Computed values

With PET-MAD-S 1.6 (machine-learned potential), we obtain for AgZn2InS4 (I-42m) a ΔH_f of -0.8 eV per atom.

With PET-OMAD-S+D3(BJ) (machine-learned potential), we obtain for Ca2BeSbBi (Cmc21) a ΔH_f of -0.7 eV per atom.

With MACE-MPA-0 (machine-learned potential), we obtain for Cs4OBrI (I4mm) a ΔH_f of -1.5 eV per atom.

With r²SCAN+rVV10, we obtain for ordered Sn2Se0.5S2.5 (Pm) a ΔH_f of -0.5 eV per atom.

Calculations on the barium strontium titanium selenide BaSrTiSe4 (P2_1/m) with AM05 (remark: doubtful: it includes the strain energy of another functional's geometry) yield a ΔH_f of -1.6 eV per atom.

Calculations on the cesium gallium selenide CsGaSe2 (C2/c) with MACE-MPA-0 (machine-learned potential) yield a ΔH_f of -1.0 eV per atom.

Calculations on the titanium tungsten aluminum carbide TiWAlC (P-3m1) with mBEEF yield a ΔH_f of -0.4 eV per atom.

Calculations on the niobium chromium carbide Nb3CrC4 (Pm-3m) with SevenNet-0 (machine-learned potential) yield a ΔH_f of -0.3 eV per atom.

With r²SCAN+rVV10+SOC, we obtain for ordered Nb2Te0.25S0.75 (I4mm) a ΔH_f of -0.7 eV per atom.

Calculations on ordered Cd0.5Mg0.5S0.25Se0.75 (P3m1) with rMS-RPBEl yield a ΔH_f of -0.9 eV per atom.

With SevenNet-0 (machine-learned potential), we obtain for TaAsS (P2_1/c) (remark: doubtful: it relaxed to a cell whose proportions differ from the given one's by over 8%) a ΔH_f of -0.6 eV per atom.

Calculations on ordered In0.5Ga0.5S0.5Te0.25Se0.25 (Pm) with PBEsol+D3(BJ) (remark: doubtful: it includes the strain energy of another functional's geometry) yield a ΔH_f of -0.5 eV per atom.